DFT results

otherwise clean AlSb(110), reaction H* + H* → H2(g) (recombinative desorption) at two bonded surface atoms (Al-H and Sb-H), 1.61 nm² cell | rev-vdW-DF2//r²SCAN+rVV10 (remark: r2SCAN+rVV10 missed its lab check on barriers) | E_act 0.91 eV | ΔE‡_rev (adsorbed products) 0.97 eV
Ru(dmpd)2 adsorbed on Ru(10-15) precovered with 11.8 H per nm², 1.69 nm² cell, dmpd: 2,4-dimethylpentadienyl | rev-vdW-DF2 (remark: this method missed its lab check on clean surfaces; an adsorbed state may be short-lived) | E_ads (negative if bound) -2.34 eV
clean Si0.25Ge0.75(001) with the 2×1 reconstruction, band of the wag of AsH2 bonded to Si (one mode per cell) at the reacting site after the step AsH3(g) → AsH2* + H* (at the two atoms of one dimer (bare Si and bare Si)), 2.5 nm² cell | GGA-PBEsol (remark: not checked against measurements; the product may have lower forms) | out-of-plane IR intensity per cell 4.7 km/mol
Ge–Ge bond scission by OH⁻ in water for the germanium model cluster GeH2(GeH3)–GeH3, 1 further explicit water, etchant at 1 mol/L, direct path with no adduct | ωB97M-V/SMD//B3LYP-D4 (remark: this method missed its lab check; no saddle was found, so a constrained structure stands in for it; with so few waters the separated reactants lie too high, so the etchant seems too reactive) | ΔG(TS1) vs. separated reactants (Ge-O forms, Ge-Ge breaks, 25 °C) 60.8 kJ/mol
glassy Hf2Si2O5N2, one Ar atom, at one cell's lowest site, centred 2.4 Å from the nearest atom of the undisturbed glass, closest contact Ar to O 2.75 Å | r²SCAN+rVV10 (remark: not checked against measurements; a learned potential made the glass; the energy may include a settling of the glass) | solution energy E_sol (gas-phase reference, negative = bound) 0.33 eV | change in zero-point energy on dissolution 0.02 eV
alpha-quartz SiO2 in P3221, C on Si's site next to interstitial H, net spin 1 μB at charge 0 and 0 μB at charge -1, in a metastable form at charge 0 | DD-r²SCAN + one-dimensional multiphonon theory with HSE06 coupling (remark: one charge is never the lowest (negative U); such values missed their lab check badly, and real capture can be far faster) | direct NMP electron capture cross section, 300 K, charge state 0 7.6e-16 cm²
gas-phase reaction B(CH3)3 + PH3 → CH3B(CH3)PH2 + CH4 | transition-state theory with Eckart tunneling on PBE0-D3(BJ)//ωB97X-D3(BJ) (remark: the same calculation in ωB97M-V missed its lab check on rates) | log10 of the high-pressure-limit rate constant (cm³ molecule⁻¹ s⁻¹) at 100 °C -27.5 | log10 of the high-pressure-limit rate constant (cm³ molecule⁻¹ s⁻¹) at 200 °C -24.6 | log10 of the high-pressure-limit rate constant (cm³ molecule⁻¹ s⁻¹) at 300 °C -22.7 | log10 of the high-pressure-limit rate constant (cm³ molecule⁻¹ s⁻¹) at 400 °C -21.3
α-AlF3(01-12) with one added AlF3 unit, reaction Al(en)* + 3 F* → AlF3(en)(g) (en = ethylenediamine) at the added Al atom (originally bonded to 5 F), 1.92 nm² cell | HSE06-D3(BJ)//r²SCAN+rVV10 (remark: not checked against measurements) | energy cost of releasing the etch product from the surface into the gas phase 4.05 eV